First-principles data

compound, space group, method, result
orthorhombic barium disilicate, -, r²SCAN shifted to the HSE06 gap, photon energy hν at the 1 per micron onset of direct absorption 7.06 eV; calculated energy difference ΔE (absorption onset minus band gap) 0.48 eV; photon energy hν at the 10 per micron onset of direct absorption 7.95 eV; direct absorption coefficient at 589 nm 0.00 per μm; limiting efficiency of a 0.5-micrometre-thick solar cell based on the direct absorption spectrum 0.0 %
NbPOCl8, "Pnma, orthorhombic", r²SCAN+rVV10, 4d orbital population per Nb atom (occupied states) 2.9; DOS-weighted average of E − E_VBM over occupied Nb 4d states -2.87 eV; 3p orbital population per P atom (occupied states) 1.4; DOS-weighted average of E − E_VBM over occupied P 3p states -6.04 eV; 2p orbital population per O atom (occupied states) 4.9; DOS-weighted average of E − E_VBM over occupied O 2p states -3.83 eV